Simulation summary

formula	space group	system	theory	remark	result
Hf2Se3	C2/m	on the lattice of Hf2S3	r2SCAN+D3(BJ)	-	density of states within about 0.2 eV of the Fermi energy 0.375 states/eV per atom
Si7C	Pm, #6	+2% equibiaxial strain in (100)	MS-B86bl	-	density of states within about 0.2 eV of the Fermi energy 0.044 states/eV per atom
Zr3Ru2Pt	P4/mmm, #123	-	DFT (PBEsol)	doubtful	density of states within about 0.2 eV of the Fermi energy 0.641 states/eV per atom
PrVOSe2	C2/m	-1.5% biaxial strain in the (001) plane	DFT (PBEsol)	-	density of states within about 0.2 eV of the Fermi energy 1.757 states/eV per atom; near-E_F spin polarization 97.31 %; maximum spin magnetic moment on a single atom 1.890 Bohr magnetons; strain energy 5.257 meV per atom; average of the two in-plane principal stresses (tension taken as positive) -3.093 GPa
CoAg4Cu5	P3m1, #156	-	DFT-LDA	-	density of states within about 0.2 eV of the Fermi energy 0.491 states/eV per atom; near-E_F spin polarization -35.30 %; maximum spin magnetic moment on a single atom 1.597 Bohr magnetons
LaPd2	Fd-3m, #227	at the lattice parameters of YbPd2	TPSS	-	density of states within about 0.2 eV of the Fermi energy 0.523 states/eV per atom
Bi5CN4	I4/m, #87	-	WC	-	density of states within about 0.2 eV of the Fermi energy 0.171 states/eV per atom
AgCu7	P-6m2, #187	-	WC	-	density of states within about 0.2 eV of the Fermi energy 0.322 states/eV per atom
MnB4	Immm, #71	sheared by +4.5% between the [001] and [100] axes	revTPSS	-	density of states within about 0.2 eV of the Fermi energy 0.128 states/eV per atom; near-E_F spin polarization -21.79 %; maximum spin magnetic moment on a single atom 0.603 Bohr magnetons
HfZrTaS6	-	two-dimensional (2D) nanosheet, ε_biax = -1.2% in plane	r2SCAN+rVV10	-	density of states within about 0.2 eV of the Fermi energy 0.308 states/eV per atom
Rh3Tl4	R-3m, #166	-	r2SCAN meta-GGA	-	density of states within about 0.2 eV of the Fermi energy 0.670 states/eV per atom
Au5SnAs2	Immm, #71	-	r2SCAN+rVV10	-	density of states within about 0.2 eV of the Fermi energy 0.349 states/eV per atom
Ir7In	Fm-3m, #225	-	rMS-RPBEl	doubtful	density of states within about 0.2 eV of the Fermi energy 0.757 states/eV per atom
LaPt4CuGa2	C2/m	+1.5% biaxial strain in the (001) plane	r2SCAN meta-GGA	-	density of states within about 0.2 eV of the Fermi energy 0.410 states/eV per atom; strain energy 6.310 meV per atom; average of the two in-plane principal stresses (tension taken as positive) 3.918 GPa
TaNi3	Pmmn	+1% uniaxial strain along [100]	r2SCAN meta-GGA	-	density of states within about 0.2 eV of the Fermi energy 0.586 states/eV per atom; strain energy 1.106 meV per atom; applied uniaxial stress (σ > 0 for tension) 3.064 GPa
cubic perovskite BaBiO3	-	under 6 GPa pressure	r2SCAN meta-GGA	-	density of states within about 0.2 eV of the Fermi energy 0.145 states/eV per atom
Rb2CoF4	I4/mmm, #139	-	DFT (PBEsol)	-	density of states within about 0.2 eV of the Fermi energy 0.757 states/eV per atom; near-E_F spin polarization -100 %; maximum spin magnetic moment on a single atom 2.672 Bohr magnetons
Cs4TlSb3	Pmm2	on the lattice of Cs4TlBi3	r2SCAN meta-GGA	-	density of states within about 0.2 eV of the Fermi energy 0.311 states/eV per atom
MnRhTe	F-43m, #216	-	WC	-	density of states within about 0.2 eV of the Fermi energy 0.433 states/eV per atom; average v_F 4.767 10⁵ m/s; near-E_F spin polarization 93.89 %; maximum spin magnetic moment on a single atom 3.644 Bohr magnetons
Y2TaMoCSi2	Cm, #8	-	r2SCAN meta-GGA	-	density of states within about 0.2 eV of the Fermi energy 0.354 states/eV per atom
Nb5Te2	I4/mmm, #139	-	HSE06+D3(BJ)	-	density of states within about 0.2 eV of the Fermi energy 0.588 states/eV per atom; C11 232.9 GPa; C12 111.9 GPa; C13 59.26 GPa; C33 140.3 GPa; C44 -148.3 GPa
MgSiB4	P6/mmm, #191	-	HSE12	-	density of states within about 0.2 eV of the Fermi energy 0.113 states/eV per atom
Hg2Cd2STe3	Pmmm, #47	-	DFT-LDA	-	density of states within about 0.2 eV of the Fermi energy 0.379 states/eV per atom
La3RhCd3Sn2	P-62m, #189	at the lattice parameters of La3RhIn3Sn2	r2SCAN meta-GGA	-	density of states within about 0.2 eV of the Fermi energy 0.597 states/eV per atom